Zr3W3Ge2Si (P-62m)
functional: GGA-PBEsol
remark: without LO-TO splitting
highest optical phonon frequency at Γ: 434 cm⁻¹

hexagonal La2KCsO4 (P-6m2)
functional: MS-PBEl
remark: doubtful
harmonic average of the effective mass of holes over crystal directions: 1.896 m_0